We ran DFT (r2SCAN) on the Cu-Pt compound Cu2Pt3 (space group P-3m1, #164) and found that its ρ0λ along c is 6.583 10⁻¹⁶ Ω m².

When ordered MoGe0.5Si1.5 (space group P4mm, #99) is calculated with DFT (r2SCAN), the ρ0λ along c is 53.65 10⁻¹⁶ Ω m².

When the lutetium scandium selenide LuScSe2 (space group R3m, #160) is calculated with DFT (r2SCAN), the ρ0λ along c is 52.78 10⁻¹⁶ Ω m².

When Ba2CuAgC (space group P4/mmm) is calculated with DFT (r2SCAN), the ρ0λ along c is 19.04 10⁻¹⁶ Ω m².

We ran DFT (r2SCAN) on the Ba-Ag-Zn compound Ba4AgZn (space group P4/mmm, #123) and found that its ρ0λ along c is 28.87 10⁻¹⁶ Ω m².

We ran DFT (r2SCAN) on the In-Sc compound InSc (space group P4/mmm, #123) and found that its ρ0λ along c is 13.86 10⁻¹⁶ Ω m².

We ran DFT (r2SCAN) on the niobium tantalum carbide NbTa2C2 (space group R-3m, #166) and found that its ρ0λ along c is 9.516 10⁻¹⁶ Ω m².

When the Mg-Ta-Sn compound MgTa2Sn (space group P4/mmm, #123) is calculated with DFT (PBEsol), the ρ0λ along c is 13.30 10⁻¹⁶ Ω m².